Calculated properties

tetragonal TiZnGa2 in P42/mmc, no. 131 | r²SCAN | calculated band-gap energy 0.00 eV